Al2InBAs4 in #8
functional: MACE-MPA-0 (machine-learned potential)
formation enthalpy: -0.11 eV per atom

NbFe2Al in P4/mmm
functional: HSE06
mean density of states in a window of roughly ±0.2 eV centred on E_F: 0.136 states/eV per atom
shear modulus (VRH average): 149.3 GPa
Hill Young's modulus E_H: 364.1 GPa
elastic constant C11: 423.6 GPa
elastic constant C12: 131.7 GPa
elastic constant C13: 103.4 GPa

PdV4 in #69, at 8 GPa
functional: PBEsol
V/N: 12.8 Å3/atom

Cu4Al2InBS8 in C2, -0.5% biaxial strain in the (001) plane
functional: r2SCAN
computed electronic band gap: 1.80 eV

CaMgRb2F6 in #225
functional: r2SCAN
lowest zone-centre optic mode frequency (negative when imaginary): 86.17 cm^-1

Ga2ZnIr2Co2Mn in #99
functional: rVV10
computed electronic band gap: 0.00 eV

GaBi3S3Te3 in #6
functional: evGW0@r²SCAN
computed electronic band gap: 1.14 eV

MnGeSb2O8 in #65
functional: HSE06
remark: not the ground state
maximum local spin moment: 4.381 μ_B

B2 InRh
functional: SG4
mean density of states in a window of roughly ±0.2 eV centred on E_F: 0.608 states/eV per atom
avg. Fermi velocity v_F: 3.773 10⁵ m/s

Mo8Cr in I4/mmm, +1% biaxial strain in the (001) plane
functional: r2SCAN
V/N: 15.4 Å3/atom

NiCu3Ti2 in #65
functional: r2SCAN
compression modulus: 148 GPa

Sc3RhCo2 in I4/mmm, I4/mmm order with 67% unlike pairs
functional: PBEsol
ρ: 6.490 g/cm³
avg. NN distance r_NN: 2.693 angstrom
lattice constant a: 4.411 angstrom
c lattice constant: 18.70 angstrom